First-principles data

Compound & Space group & Case & Method & Remark & Highest zone-center phonon [cm⁻¹] \\
\hline
tetragonal strontium lithium indium germanide SrLi$_{2}$InGe & I4mm & - & PET-OMAD-S (machine-learned potential) & without LO-TO splitting & 315 \\
tetragonal Hf-Mo-In compound Hf$_{2}$MoIn & P4/mmm & - & GGA-PBEsol & without LO-TO splitting & 196 \\
hexagonal U-Ni-Al compound U$_{2}$Ni$_{3}$Al & P6$_{3}$/mmc & - & GGA-PBEsol & without LO-TO splitting & 380 \\
rhombohedral Al$_{4}$NPSb$_{2}$ & R3m & - & PET-MAD-S 1.6 (machine-learned potential) & without LO-TO splitting & 712 \\
L12 titanium trialuminide & Pm$\bar{3}$m & uniaxial [110] strain of -3% & r²SCAN & without LO-TO splitting & 388 \\
tetragonal sodium titanium tungsten nitride Na$_{2}$TiWN$_{4}$ & I$\bar{4}$ & - & GGA-PBEsol & without LO-TO splitting & 980 \\
hexagonal Ta-Mn-Pd compound TaMnPd$_{6}$ & P$\bar{6}$m2 & - & PET-OMat-S (machine-learned potential) & without LO-TO splitting & 225 \\
Ba2Ga3Al4Ge & P-4m2 & - & GGA-PBEsol & without LO-TO splitting & 291 \\
LaAg2Sn2 & I4/mmm & - & PET-MAD-S 1.6 (machine-learned potential) & without LO-TO splitting & 189 \\
La2Ir3Pd4 & Fmmm & - & GGA-PBEsol & without LO-TO splitting & 230 \\
orthorhombic C$_{2}$H$_{2}$N$_{2}$S$_{2}$ & Pbca & at 3 gigapascals & rVV10 & without LO-TO splitting & 3112 \\
tetragonal lead tin beryllium selenide PbSnBeSe$_{3}$ & I4mm & - & PET-OMAD-S (machine-learned potential) & without LO-TO splitting & 592 \\
tetragonal sodium manganese antimonide NaMnSb$_{2}$ & P4/nmm & - & PET-OMat-S (machine-learned potential) & without LO-TO splitting & 212 \\
cubic V-Mn-Fe-Zn compound VMnFeZn & F$\bar{4}$3m & - & MACE-MPA-0 (machine-learned potential) & without LO-TO splitting & 241 \\
C10H18Br2N4S2Sn & P-1 & at 1.5 GPa & r2SCAN+D3(BJ) & doubtful: the cells may differ in a second way, such as a distortion that only some of them made, so their differences needn't come from the stated change; without LO-TO splitting & 3443 \\
trigonal cadmium mercury zinc sulfide CdHgZnS$_{3}$ & P3m1 & - & LDA & without LO-TO splitting & 352 \\
Au2MnSiSe4 & I-42m & - & MACE-MPA-0 (machine-learned potential) & without LO-TO splitting & 332 \\
ZrSiTe & - & sheet, +3% uniaxial strain along a shortest lattice vector, other dimensions held & r²SCAN & without LO-TO splitting & 336 \\
FeCo5Al2 & I4/mmm & - & MACE-MPA-0 (machine-learned potential) & without LO-TO splitting & 351 \\
orthorhombic cadmium metaborate & Cccm & - & GGA-PBEsol & without LO-TO splitting & 1221 \\
trigonal Pd-Pt-Au compound PdPtAu$_{7}$ & P$\bar{3}$1m & - & EAM (force field) & without LO-TO splitting & 145 \\
monoclinic InSbCl$_{6}$ & C2/m & - & GGA-PBEsol & without LO-TO splitting & 295 \\
tetragonal strontium magnesium sulfide Sr$_{4}$MgS$_{5}$ & I4/mmm & - & GGA-PBEsol & without LO-TO splitting & 341 \\
tetragonal Zr-Pd-Au compound ZrPd$_{4}$Au$_{4}$ & I4/mmm & - & PET-OMat-S (machine-learned potential) & without LO-TO splitting & 170 \\